Simulation summary

beryllium selenide (space group P4/nmm), neutral vacant Be site, 64-atom cell, Se-rich
functional: HSE06+D3(BJ)
remark: doubtful: it includes the strain energy of another functional's geometry
ΔEf: 2.18 eV

Ga4Al3P7 (space group R3), Ge-on-P substitution (site 3 of 3), 1 in 21
functional: vdW-DF2
energy of substitution: 1.64 eV

(110) Li2MgIn surface (space group Fm-3m), 11.7 Å film
functional: r²SCAN
surface energy per unit area: 0.70 J/m2

In3Al2Sb5 (space group R3m), Si substituting for Al (site 2 of 2), 1 in 8
functional: r²SCAN
cell parameter a: 4.536 Å
lattice constant c: 55.34 Å
⟨dNN⟩ (dopant site, 4-fold coordination): 2.702 Å
volume change per atom: 0.208 %

Hf4SnC2Se (space group P-6m2), S substituting for Se, 1 in 4
functional: r²SCAN
density of states within about 0.4 eV of the Fermi energy: 0.281 states/eV per atom

LuCuO3 (space group Pnma)
functional: MACE-MPA-0 (machine-learned potential)
compression modulus: 102 GPa

RbMgIrCl6 (space group P312)
functional: PBEsol
remark: doubtful
hole eff. mass (directional harmonic avg.): 3.197 mₑ

ordered Ga0.5Al0.5As0.25Sb0.75 (space group Cm), neutral vacant Sb site (site 3 of 6), 48-atom cell
functional: r²SCAN
average outward displacement of the defect's nearest neighbors: -0.506 Å
max. displacement of host atoms: 0.839 Å

Sc2Co3Al (space group R-3m)
functional: LDA
density of states within about 0.4 eV of the Fermi energy: 1.263 states/eV per atom

La2PbO5 (space group Pbam)
functional: PBEsol
remark: doubtful
εs: 26.7

(10-10) Zr6AlAs2 surface (space group P-62m), 12.7 Å film
functional: r²SCAN
surface energy per unit area: 1.72 J/m2

Ni6In2C (space group P4/mmm), neutral vacant Ni site (12-fold site), 36-atom cell
functional: MS1
density of states within about 0.4 eV of the Fermi energy: 0.609 states/eV per atom

TiV2Sn (space group P42/mmc)
functional: OFR2
density of states within about 0.4 eV of the Fermi energy: 1.408 states/eV per atom

(100) ordered Sr3In0.5Al0.5 surface (space group I4/mmm), 14.3 Å film
functional: r²SCAN
mean nearest-neighbor separation: 3.603 Å
slab thickness between the outermost nuclei: 11.79 Å
minimum nearest-neighbour distance: 3.382 Å

Ta3V3Si2Ge (space group P-6)
functional: PBEsol
energy of mixing ΔE_mix (reference states: TaVGe and TaVSi, both in space group P-62m): -12.75 meV atom⁻¹
νH: 0.300
polycrystalline longitudinal elastic wave velocity vl: 5.653 km/s
aggregate shear-wave velocity VS: 3.021 km/s
θD from the mean sound velocity: 411.7 K

(010) Sc6GeS5 surface (space group C2/m), 5.5 Å film
functional: PBEsol
theoretical band gap Eg: 0.00 eV